Simulation summary

[r²SCAN+rVV10] Li3PuBr8 (C2/m, monoclinic): volume = 27.2 Å³ per atom
[r²SCAN+rVV10] BiZnO2F (P21/m, monoclinic): volume = 14.3 Å³ per atom
[r²SCAN] BaMg2Ti2O7 (Imm2, orthorhombic): volume = 11.5 Å³ per atom
[r²SCAN+rVV10] Tl3Pu2SbSe6 (C2/m, monoclinic): volume = 29.4 Å³ per atom